r2SCAN predicts that InGa₄AsP₄ [R3m, rhombohedral] has a hole mass (harmonic mean over directions) of 0.239 m_e.